Calculated properties

Crystal & Symmetry & Case & Functional & Result & experimental value \\
\hline
PbYCl5 & P2_12_12_1, No. 19 & - & r2SCAN+rVV10 & total magnetic moment per atom 0.00 μB per atom & - \\
RbCrF3 & P3_121, No. 152 & transition: Curie & r2SCAN+U fit to orders & θCW (fit to energies of magnetic configurations) 135 K; magnon bandwidth W from a fit to the energies of magnetic configurations 33 meV; spin-wave stiffness D from energy mapping 34 meV Å² & RbCrF3 (phase not stated): Curie-Weiss temperature = 0 K (fitted 60-570 K) \\
dibromine monoxide & I4_1/amd, No. 141 & - & r2SCAN+D4 & ΔHf 0.28 eV atom⁻¹ & - \\
Y2Mn6O9 & C2/m, No. 12 & - & r2SCAN+U & largest atomic magnetic moment 4.18 μ_B; μ0M 0.00 T; magnetic energy difference ΔE = E_other − EFM (lowest-energy other order) -59 meV per magnetic atom & - \\
Na2CuF4 & P2_1/c, No. 14 & - & DFT (PBE) & ΔHf -2.24 eV atom⁻¹ & - \\
U5BP2S2 & R-3m, No. 166 & - & DFT (r2SCAN) & cell volume per atom 21.7 Å³/atom & - \\
ordered Cs1.5Rb1.5AuN6 & P2/m, No. 10 & - & r2SCAN+rVV10 & ΔHf -0.23 eV atom⁻¹ & - \\
NbCoB & P-62m, No. 189 & - & DFT (r2SCAN) & density 8.19 g/cm³; E_hull (compound itself excluded from the hull) 9 meV/atom; E_coh per atom 6.34 eV atom⁻¹; total density of states (TDOS) at EF 0.34 per eV per atom & - \\